First-principles data

DFT (PBEsol) gives a (11$\bar{2}$0)-oriented rhombohedral V$_2$CO surface (No. 166) (7.3 Å film) an average nearest-neighbor distance ⟨d$_{NN}$⟩ of 1.965 Å, a vertical distance between the film's topmost and bottommost nuclei of 6.155 Å and a shortest interatomic distance of 1.917 Å.
DFT (PBEsol) gives Li2RhGa (I-4m2) (under -3% of biaxial strain in the (001) plane) an average DOS within approximately ±0.4 eV of the Fermi level of 0.322 states/eV per atom.
DFT-LDA predicts that a (110)-oriented orthorhombic TiNbSi$_4$ surface (No. 22) (4.2 Å film) (remark: doubtful: it includes the strain energy of another functional's geometry) has a surface formation energy of 2.25 J/m2.
r²SCAN+rVV10 gives a sheet of HfSnS2Se2 (P2/m) (2 layers) a conduction band minimum below the vacuum level of 6.29 eV.
DFT (r2SCAN) gives neutral $\mathrm{V_{S}}$ in cubic Sr$_4$Se$_3$S (No. 221) (32-atom cell, from the pure elements) a formation energy of 5.29 eV.
PBE+D3 gives an isolated sheet of trigonal CdBrI (No. 156) (4 layers) a cleavage energy E$_{cl}$ of 0.22 J/m2.
DFT (PBE) gives the (111) face of cubic nickel (Ni) (No. 225) (10.2 Å film) a surface formation energy of 1.90 J/m2. Experimentally, Ni (Fm-3m) has a mean surface energy of 2.28 J/m² (crystal-vapor).
SevenNet-l3i5 (machine-learned potential) gives Si3Ge9N16 (P1) a formation energy of -0.34 eV atom⁻¹.